Simulation summary

N3≡Si• dangling bond near the Si3N4/GaN polar-face interfaces, 1.0 Å into the amorphous Si3N4 from interface 2, the N face, (000-1), of GaN against Si3N4, total charge 0, reaction: Si-H + H′2 → Si-H′ + HH′ | HISS (remark: one path at one site in one model; not checked against measurements) | energy of the initial state relative to the neutral passivated site alone and H2 in the gas: 0.81 eV | energy of the transition state relative to the neutral passivated site alone and H2 in the gas: 2.84 eV | energy of the final state relative to the neutral passivated site alone and H2 in the gas: 0.14 eV
pseudomorphic Zr on monolayer WS2 | GGA-PBEsol (remark: the same calculation in r2SCAN+rVV10 missed its lab check on wetting) | energy per atom to add monolayer 1 from the unstrained bulk metal (negative if it wets): 0.97 eV | energy per atom to add monolayer 2 from the unstrained bulk metal: -0.20 eV | energy per atom to add monolayer 3 from the unstrained bulk metal: 0.01 eV | change in surface energy from the first monolayer, against the bulk metal: 1.81 J/m² | binding energy per atom of the first monolayer against free atoms (positive if bound): 5.82 eV
CF on am-HfO2 with a surface OH concentration of 6.7×10¹⁴ cm⁻², adsorbed without dissociation, 0.84/nm² | rev-vdW-DF2//r²SCAN+rVV10 (remark: not checked against measurements; one small patch, and a learned potential made the glass; at best metastable, as a reacted form is lower in r2SCAN+rVV10; a bond of the surface opens) | adsorption energy (negative if bound): -2.47 eV
pristine TiN(100), reaction [C6H6N]* + Mo(PhEt)2 → [C6H6N]Mo(PhEt)* + PhEt (Mo(PhEt)2 = bis(ethylbenzene)molybdenum) at a full inhibitor layer of aniline (bound by aniline → C6H6N* + ½ H2; 4.5 per nm²), surface cell area 1.78 nm², p = 10 Pa | transition-state theory on rev-vdW-DF2//r²SCAN+rVV10 (remark: not checked against measurements; from a constrained structure, not a true saddle; with estimated vibrations) | log10 of the rate constant of the reaction from the adsorbed state in s⁻¹ (250 °C): -47.8
isolated neutral F–Bi diatomic system, lowest electronic state obtained, classical binary collision, repulsive part of the potential only, energy in the centre-of-mass frame | scalar-relativistic PBE0 (remark: not checked against measurements) | momentum-transfer cross section (at 100 eV): 3.55 Å² | momentum-transfer cross section (at 300 eV): 2.17 Å² | momentum-transfer cross section (at 1000 eV): 1.11 Å² | momentum-transfer cross section (at 3000 eV): 0.542 Å²
bixbyite In2O3 (Ia-3), Si migration by the vacancy mechanism, path: the lowest for long-range travel, on In's site, paired with a vacancy of In, charge -2 | r²SCAN (remark: a rival form or path lies close; it may have changed its form; not checked against measurements) | migration barrier at +2% biaxial strain in the (001) plane in the most favourable orientation: 2.155 eV
ordered Hf0.5Zr0.5O2 (Cmmm), In-on-Zr substitution (In(Zr)) | HSE (remark: a lower state may be missing; a charge may not be stable; not checked against measurements) | zero phonon line (electron capture at charge 0): 4.93 eV | relaxation energy (electron capture at charge 0): 1.52 eV | mean phonon energy (electron capture at charge 0): 48 meV | lower bound on the Huang Rhys factor (electron capture at charge 0): 31.7 | classical barrier to nonradiative capture (electron capture at charge 0): 1.91 eV | emission peak if radiative (electron capture at charge 0): 3.41 eV
aluminum substituting for indium together with added hydrogen near the amorphous HfO2/amorphous In2O3 interface, distance from interface 1 into the amorphous In2O3: 6.7 Å | HSE (remark: one site in one model) | net spin moment (charge state +1): 0.00 μB
acac adsorbed on Al/Ni-terminated NiAl(110), acac: acetylacetonate | optB88-vdW//rev-vdW-DF2 (remark: the same calculation in rev-vdW-DF2 missed its lab check) | formation energy (against CH4(g), H2O(g) and H2(g)): 3.70 eV
4H polytype of PbHfO3, stress-free, space group Cc | HSE06 on r²SCAN+rVV10 geometries (remark: not checked against measurements; the 4H hexagonal cell's phonons weren't tested) | calculated band gap: 4.41 eV
bare (0001) surface of α-Al2O3, S atom (bonded to H and C, and to Al of the surface) of intact adsorbed MeSH, 0.73 nm⁻² coverage | r²SCAN+rVV10 | bond length S-H: 1.35 Å | bond length S-C: 1.82 Å | bond length S-Al (to the surface): 2.40 Å | height above the adsorbate-free surface's top heavy atom: 2.7 Å
clean Ru(0001), C atom (in C2H6Ga; bonded to 3 H and Ga; one of 2 alike) of the adsorbed product of the step GaMe3 → GaMe2* + Me*, 0.99 nm⁻² coverage | r²SCAN on r²SCAN+rVV10 geometries (remark: the product may have lower forms) | Bader charge of C (ground state): -0.42 e | Bader charge of C (with the core hole, counting its charge): -1.20 e | adsorbate's gain of Bader electrons with the core hole (which overstates the charge transfer): 0.61 | range of the initial-state C 1s shifts over the like atoms (highest less lowest): 0.06 eV
surface-bound Ta(CH2)(CH3)2Cl2 on aluminum-terminated Al3Ta(110) | RPBE//rev-vdW-DF2 (remark: the same calculation in rev-vdW-DF2 missed its lab check) | formation energy (against Ta(s), CH4(g), HCl(g) and H2(g)): 1.14 eV
amorphous SiO2 with 1.4 free OH per nm², reaction Si* + Hdmae(g) → Si(dmae)* + H* (on O) (dmae = 2-dimethylaminoethoxide) at a top Si atom (originally bonded to 4 O), 1.45 nm² cell | ωB97M-V//r²SCAN+rVV10 (remark: not checked against measurements; one patch of a glass that a learned potential made; the site is in a strained three-membered ring; the surface is metastable, as it has a lower form) | reaction energy of the ligand's uptake: -3.11 eV
bulk anatase (I41/amd) TiO2 | LDA on r²SCAN+rVV10 geometries (remark: not checked against measurements; these methods wrongly put other TiO2 phases below rutile) | energy relative to the bulk rutile (P42/mnm) phase: -35.8 meV per cation
CrB-type YSi | r²SCAN+SOC + Boltzmann transport (remark: the same calculation in r2SCAN missed its lab check) | phonon-limited resistivity at 373 K (along a): 93.8 μΩ cm | phonon-limited resistivity at 373 K (along b): 48.6 μΩ cm | phonon-limited resistivity at 373 K (along c): 15.3 μΩ cm | phonon-limited resistivity at 373 K (averaged over directions): 31.1 μΩ cm
wurtzite GaN, Ru interstitial (Ru(i)), total magnetic moment 1 μB for q = +1 and 0 μB for q = 0, metastable configuration at q = +1 | HSE06 + one-dimensional multiphonon theory (remark: one charge is never the lowest (negative U); the spin is unsure; other routes probably dominate; such values missed their lab check badly, and real capture can be far faster) | direct multiphonon capture cross-section at 300 K (electron capture at charge +1): 2.8e-15 cm² | direct multiphonon capture cross-section at 150 K (electron capture at charge +1): 4.4e-15 cm² | direct multiphonon capture cross-section at 450 K (electron capture at charge +1): 2.3e-15 cm² | direct multiphonon capture coefficient at 300 K (electron capture at charge +1): 7.3e-08 cm³/s | activation energy of the capture cross-section near 300 K (electron capture at charge +1): -0.01 eV
bare Cu(111), ordered monolayer of the alkyne C8H6 (R-C≡CH → RCC* + ½ H2, R = phenyl), 3.64 molecules per nm², 1 per cell | rev-vdW-DF2 (remark: this kind of calculation missed its lab check) | monolayer thickness (from the uncoated surface's top atom to the molecules', not counting H): 5.6 Å
ZnInGaO4 (R3m), Ba-on-In substitution (Ba(In)) | HSE | distance from the Ba atom to its nearest neighbour, O (charge 0): 2.41 Å | displacement of the Ba atom from the lattice site (charge 0): 0.40 Å | distance from the Ba atom to its nearest neighbour, O (charge -1): 2.46 Å | displacement of the Ba atom from the lattice site (charge -1): 0.41 Å
atomic Mo adsorbed on Mo(321) | optB88-vdW//rev-vdW-DF2 (remark: the same calculation in rev-vdW-DF2 missed its lab check) | formation energy (against Mo(s)): 0.50 eV
O at an interstitial site in amorphous In-Ga-Zn oxide (In:Ga:Zn = 5:1:3 at. ratio), peroxide configuration when the defect charge is 0, one O coordinated by Zn (2.03 Å) and two In (2.18, 2.65 Å), the other by two In (2.10, 2.16 Å), Fermi energy at the conduction band edge, relative to ½O2 | HISS (remark: a learned potential made the glass; not checked against measurements, and a related check on crystals missed; a single hole may be bound too weakly; one site in one model) | formation energy (charge -1): 0.25 eV
a free-standing (100) film of 8 cation layers cut from tetragonal (P42/nmc) ZrO2, indexed on a 3.6 × 3.6 × 5.2 Å cell, with 2 × (O replaced by 2 F) on each face per 37 Å² cell | r²SCAN+rVV10 (remark: not checked against measurements) | effective coordination number in cation layer 1 (counted from the surface, mean of both faces): 5.3 | effective coordination number in cation layer 2 (counted from the surface, mean of both faces): 7.0 | effective coordination number in cation layer 3 (counted from the surface, mean of both faces): 6.9 | effective coordination number in cation layer 4 (counted from the surface, mean of both faces): 6.7
an isolated pair of neutral Y and Pb atoms, lowest electronic state found, spin-unrestricted | scalar-relativistic r²SCAN | net number of unpaired spins (1.5 Å apart): 1 | net number of unpaired spins (1.6 Å apart): 1 | net number of unpaired spins (1.8 Å apart): 1 | net number of unpaired spins (2 Å apart): 1 | net number of unpaired spins (2.2 Å apart): 1
reaction intermediate of MoCl5 + BH3 → MoHCl4 + BH2Cl (ligand exchange, gas phase), doublet, with both the old and the new bonds | ωB97X-D3(BJ) | Mo-Cl distance (bond that the reaction breaks): 2.52 Å | Mo-Cl Mayer bond order (bond that the reaction breaks): 0.55 | B-H distance (bond that the reaction breaks): 1.34 Å | B-H Mayer bond order (bond that the reaction breaks): 0.43 | Mo-H distance (bond that the reaction forms): 1.80 Å | Mo-H Mayer bond order (bond that the reaction forms): 0.50
gas-phase dissociation Rh(hfac)(CO)2⁺ → Rh(hfac)(CO) + CO⁺, hfac: hexafluoroacetylacetonato | ωB97M-V//ωB97X-D3(BJ) (remark: not checked against measurements) | dissociation energy at 0 K: 7.55 eV
surface reaction PH2_ads → PH_ads + H_ads on CoSi(100), Co/Si termination | optB88-vdW//rev-vdW-DF2 (remark: the same calculation in rev-vdW-DF2 missed its lab check) | activation barrier from the adsorbed reactant: 0.34 eV
Co on Pd's site in free-standing monolayer PdSe2 (pentagonal) | rev-vdW-DF2 (remark: its spin or shape changed in this method; such values missed their lab check) | transition level above valence band (+1/0): -0.34 eV | transition level below conduction band (+1/0): 1.73 eV | transition level relative to the vacuum level (+1/0): -5.94 eV
NiAs-type RhTe, monocrystalline, zero surface specularity, mean over crystallographic orientations | RPBE + a Boltzmann size-effect model (remark: not checked against measurements; its bulk resistivity comes from a calculation that missed its lab check) | thin-film resistivity at 295 K (5 nm thick): 35.8 μΩ cm | thin-film resistivity at 295 K (10 nm thick): 30.5 μΩ cm | thin-film resistivity at 295 K (20 nm thick): 28.0 μΩ cm | thin-film resistivity at 295 K (50 nm thick): 26.6 μΩ cm
gas-phase reaction between Zn(C2H5)2 and atomic Cl yielding Zn(C2H4)(C2H5) and HCl by abstraction | PBE0-D3(BJ)//ωB97X-D3(BJ) | reaction enthalpy at 298 K: -48.0 kJ/mol
gas-phase reaction Mo(OMe)6 → MoH(OMe)5 + HCHO | PBE0-D3(BJ) | magnitude of the transition state's imaginary frequency: 189 cm-1 | C-H distance in the transition state (breaking bond): 1.702 Å | Mo-O distance in the transition state (breaking bond): 2.849 Å | Mo-H distance in the transition state (forming bond): 1.721 Å
surface reaction TiCpCl3(ads) + Al(CH3)2Cl(ads) → TiCpCl2(ads) + Al(CH3)2Cl2(ads) on Al-terminated γ-TiAl(110) | harmonic transition-state theory on r²SCAN+rVV10//rev-vdW-DF2 (remark: the same calculation in rev-vdW-DF2 missed its lab check on barriers; the energy of spin polarization is rev-vdW-DF2's; the program warned about an electronic state; only an estimate, as no saddle converged; the slab's lower magnetic state isn't used; further bonds break past the saddle) | log10 of the backward rate constant in s⁻¹ (300 °C, per site at unit coverages): 3.4
amorphous Sc2O3, reaction Sc-O + H2O → Sc-OH + H-O of one molecule with one Sc-O bond, at one 2.04 Å bond picked as typical, with the attacked Sc bonded to 5 O, and the leaving O to 4 Sc at angles of 88°, 89° and 134° to the bond | PBE0-D3(BJ) on r²SCAN+rVV10 geometries (remark: a learned potential made the glass) | calculated gap of the cell at Γ (before the molecule comes): 6.29 eV